[r2SCAN meta-GGA] c-BN, substitutional strontium impurity at the boron site (remark: this charge state isn't settled): distance from the Sr atom to its nearest neighbour, N (charge +2) = 2.01 Å, displacement of the Sr atom from the lattice site (charge +2) = 0.07 Å, distance from the Sr atom to its nearest neighbour, N (charge +1) = 1.99 Å, displacement of the Sr atom from the lattice site (charge +1) = 0.14 Å
[HSE06 hybrid DFT] InN, substitutional strontium impurity at the indium site: distance from the Sr atom to its nearest neighbour, N (charge 0) = 2.39 Å, displacement of the Sr atom from the lattice site (charge 0) = 0.16 Å, distance from the Sr atom to its nearest neighbour, N (charge -1) = 2.38 Å, displacement of the Sr atom from the lattice site (charge -1) = 0.01 Å